Calculated properties

- Hf1 Se1 Si1 (P4/nmm), -2% biaxial strain in the (001) plane: GGA-PBEsol strain perpendicular to the (001) plane 2.051 %
- Cu1 La2 Pd1 Sb4 (P-4m2), -1.5% biaxial strain in the (001) plane: GGA-PBEsol strain perpendicular to the (001) plane 1.905 %
- Ba1 Mn1 Sb2 (I4/mmm), -1.2% biaxial strain in the (001) plane: GGA-PBE (remark: not the ground state) strain perpendicular to the (001) plane 1.305 %
- Ca1 Ge1 Li2 O4 (I-42m), -0.5% biaxial strain in the (001) plane: GGA-PBEsol strain perpendicular to the (001) plane 0.786 %